compound, space group, functional, mean AM spin splitting at the HSE06 level [eV]
FeVS2 (iron vanadium sulfide), "C2/c, no. 15", HSE06, 0.044